Computed values

Ca2N2F (C2/c) by r²SCAN => lowest optical phonon frequency at Γ (imaginary shown as negative) 143.7 1/cm
LaLuV2O8 (I-4m2) by HISS => C33 327.7 GPa, C44 46.06 GPa, Hill-averaged Poisson ratio 0.340, speed of sound (longitudinal, polycrystalline) 6.016 km s⁻¹, polycrystalline transverse sound velocity 2.965 km s⁻¹, θD from elastic constants 413.0 K
cubic IrAl3 (Pm-3n, cubic) by SevenNet-0 (machine-learned potential) => E_form -0.62 eV/atom
rhombohedral MgTiN2 (R-3m, rhombohedral) by HSE => mean atomic volume 9.7 Å3/atom
tetragonal LuBi2O4Cl (P4/mmm, tetragonal) by HSE => E_form -2.04 eV/atom
monoclinic ordered Zr0.5Ti0.5Te3 (Pm, monoclinic) by rVV10 => a 6.014 Å, lattice parameter b 3.883 Å, c 10.19 Å, mass per unit volume 6.366 g/cc, mean nearest-neighbor separation 2.907 Å, conventional unit cell angle β 97.45 °
tetragonal KAgH2F4 (I422, tetragonal) by r²SCAN => lowest optical phonon frequency at Γ (imaginary shown as negative) -32.03 1/cm
hexagonal WSiC2 (P6_3mc, hexagonal) by GGA-PBEsol (remark: without LO-TO splitting) => highest optical phonon frequency at Γ 781 1/cm
Li6Cl2IBr3 (P1) by r²SCAN => average electron effective mass 0.43 mₑ
tetragonal NbPt2Ag (P4/mmm, tetragonal) by rev-vdW-DF2 => calculated band-gap energy 0.00 eV
cubic RhNiZn2 (Fm-3m, cubic) by PET-OMat-S (machine-learned potential) => E_form -0.33 eV/atom
trigonal ordered PbZnS1.5Te0.5 (P3m1, trigonal) by GGA-PBEsol (remark: doubtful) => ε∞ (isotropic average) 8.864, zero-frequency electronic refractive index (directional average) 2.977
trigonal ordered Sn0.5Ge0.5 (P3m1, trigonal), at 3 gigapascals by DFT-LDA => average DOS within approximately ±0.2 eV of the Fermi level 0.115 states/eV per atom
hexagonal Hf2GaN (P6_3/mmc, hexagonal) by WC => calculated band-gap energy 0.00 eV
zinc-blende aluminium nitride, uniaxial strain ε = -3% along [110] by optB88-vdW => energy relative to the unstrained structure 10.27 meV per atom, uniaxial stress (tension positive) -10.60 GPa
orthorhombic ordered Al0.5Ga0.5Sb0.25As0.75 (Pmm2, orthorhombic), -0.75% equibiaxial strain in (001) by GGA-PBEsol => energy relative to the unstrained structure 0.883 meV per atom, average in-plane stress (tensile positive) -0.786 GPa
tetragonal MoNiAu2 (P4mm, tetragonal) by PET-OMat-S (machine-learned potential) => mean atomic volume 15.5 Å3/atom
rhombohedral Cu2Zn3 (R-3m, rhombohedral) by r²SCAN => average DOS within approximately ±0.2 eV of the Fermi level 0.199 states/eV per atom
orthorhombic Zr4PbGe (Imma, orthorhombic) by GAM => calculated band-gap energy 0.00 eV
tetragonal ordered CuSn0.5Si0.5S2 (I-42m, tetragonal) by DFT-LDA => calculated minimum vertical band gap 0.838 eV
α-AgGaO2 (R-3m) by GGA-PBEsol (remark: doubtful) => ε∞ (isotropic average) 6.338, zero-frequency electronic refractive index (directional average) 2.518
tetragonal zirconium monotelluride (P4/nmm, tetragonal), +1.2% equibiaxial strain in (001) by vdW-DF3-opt1 => lowest optical phonon frequency at Γ (imaginary shown as negative) 58.04 1/cm
VRuIrPt (Pmmm) by r²SCAN-L => mean atomic volume 14.1 Å3/atom
trigonal Ba2SrAs2 (P-3m1, trigonal), -1.5% equibiaxial strain in (0001) by r²SCAN => energy relative to the unstrained structure 2.684 meV per atom, average in-plane stress (tensile positive) -0.733 GPa
tetragonal dirubidium manganese tetrafluoride (I4/mmm, tetragonal) by HSE (remark: not the ground state) => mean atomic volume 18.1 Å3/atom
cubic LiNbRhIn (F-43m, cubic) by r²SCAN => E_form -0.46 eV/atom
monoclinic Li2ThGeSe3S (Pm, monoclinic) by r²SCAN (remark: doubtful: the cell and its end members may not have kept one structure) => E_mix (ref. Li2ThGeSe4 and Li2ThGeS4, both P2/m) -9.348 meV per atom
cubic ZrZnNi4 (F-43m, cubic), at 2.5 gigapascals by GGA-PBEsol => lowest optical phonon frequency at Γ (imaginary shown as negative) 91.14 1/cm
orthorhombic LuNbGe4 (Amm2, orthorhombic) by rev-vdW-DF2 => average DOS within approximately ±0.2 eV of the Fermi level 0.282 states/eV per atom
B1 baria, +1% equibiaxial strain in (110) by rigid-ion Morse (force field) => mean atomic volume 21.1 Å3/atom
tetragonal PtNi2Ga (P4/mmm, tetragonal) by optB88-vdW => E_form -0.32 eV/atom
wurtzite cadmium monoxide (P6_3mc, hexagonal) by r²SCAN => calculated band-gap energy 0.18 eV [observed: CdO (Fm-3m): optical gap = 2.3 eV (undoped)]